Computed values

Crystal & Space group & Functional & Mean linear thermal expansion coefficient at 300 K from r2SCAN [ppm/K] & r²SCAN mean coefficient of linear thermal expansion (CLTE) between 300 and 1000 K [ppm/K] & Thermodynamic Gruneisen parameter γth at T = 300 K from the r2SCAN meta-GGA & (∂P/∂T)_V at 300 K (r2SCAN) [MPa/K] \\
\hline
FeMnSi2 & P2_1, monoclinic & r2SCAN, quasi-harmonic to first order & 10.8 & 12.1 & 1.83 & 5.83 \\